DD-PBE0 on HSE06 geometries predicts that an O–vacancy defect pair (O_N–Va_N) in wurtzite AlN (charge -1, spin 1/2, about Cs symmetry, nucleus: Al with 3 N at 1.92 to 1.93 Å and 1 Al at 2.61 Å, 2.61 Å from the atom with the most spin) (remark: the isotropic part lacks core polarization) has an isotropic ²⁷Al hyperfine coupling a of -40.3 MHz and an axial ²⁷Al hyperfine coupling b (A∥ = a + 2b) of 2.10 MHz.
DD-PBE0 on HSE06 geometries predicts that a C atom occupying an O lattice site (C_O) in sapphire (Al2O3) (charge +1, spin 1/2, about C1 symmetry, nucleus: Al with 5 O at 1.85 to 2.00 Å and 1 C at 2.06 Å, 2.06 Å from the atom with the most spin) (remark: this charge is never the stable one; the isotropic part lacks core polarization) has an isotropic ²⁷Al hyperfine coupling a of 48.2 MHz and an axial ²⁷Al hyperfine coupling b (A∥ = a + 2b) of 7.63 MHz.